Calculated properties

| crystal | symmetry | system | method | remark | result |
|---|---|---|---|---|---|
| AlIr | Pm-3m, no. 221 | Ir lattice sites left vacant at random, 11.8 per 100 lattice sites, or 24% of the Ir sites | PBEsol | - | shortest distance from Ir to the nearest Ir 2.86 Å; shortest distance from Ir to the nearest Al 2.44 Å; shortest distance from Al to the nearest Al 2.64 Å |
| amorphous IrSi | - | melt-quenched | PBEsol | a learned potential made the glass | shortest distance from Ir to the nearest Ir 2.62 Å; shortest distance from Ir to the nearest Si 2.25 Å; shortest distance from Si to the nearest Si 2.44 Å |
| Al3Ir | P63/mmc | antisite disorder, long-range order parameter 0.00, where 1 is ordered and 0 random | PBEsol | the perfect host distorts too; the lattice partly rebuilt itself on relaxing; a cell changed shape, which a film might not allow; not fully relaxed | shortest distance from Ir to the nearest Ir 2.67 Å; shortest distance from Ir to the nearest Al 2.36 Å; shortest distance from Al to the nearest Al 2.50 Å |